First-principles data

substitutional N at the O site in a-InGaZnO with In:Ga:Zn = 3:1:2, O site whose first shell was In at 2.08, 2.16, 2.20 and 2.28 Å, electron chemical potential at the CBM, atomic chemical potentials set by ½N₂ and ½O₂ by DD-PBE0 (remark: a learned potential made the glass; not checked against measurements, and a related check on crystals missed; one site in one model) → E_f (q = +1) 6.38 eV, E_f (q = -1) 3.45 eV
gaseous RhCl(CO)3, name: tricarbonylchlororhodium by binary-encounter-Bethe (BEB) theory on Hartree-Fock orbitals with an ωB97M-V threshold (remark: not checked against measurements; Hartree-Fock's electronic state may differ from DFT's) → electron-impact TICS at 10 eV 0.113 Å², electron-impact TICS at 12 eV 0.636 Å², electron-impact TICS at 15 eV 2.09 Å², electron-impact TICS at 20 eV 4.58 Å², electron-impact TICS at 30 eV 9.32 Å², electron-impact TICS at 50 eV 13.8 Å²